First-principles data

Within HSE06 on r²SCAN geometries, an In atom (bonded to 5 O; 3.03 Å from the defect) at interstitial H (charge -1; as H on metal; nearest metals Ga at 1.7 Å, Zn at 1.8 Å, Zn at 2.6 Å, In at 3.0 Å and Ga at 3.1 Å) in amorphous InGaZnO₄ generated with a cooling rate of 270 K/ps (remark: such values missed their lab check, which had only other elements; a learned potential made the glass; usually not the lowest form at this charge; the sign means little, as η is near 1) is found to have a ¹¹⁵In NMR quadrupolar coupling parameter C_Q of 230 MHz.
A defect pair of a B substitutional on Si and a Ge substitutional on Si in α-quartz SiO₂ in P3₂21, no. 154 (charge -1, atom: Ge with 4 O at 1.71 to 1.76 Å, part of the defect) was studied in PBEsol ΔSCF on r²SCAN geometries (remark: such values missed their lab check), where its Ge 2p XPS chemical shift vs. Ge on the Si site (q = 0) equals -1.21 eV.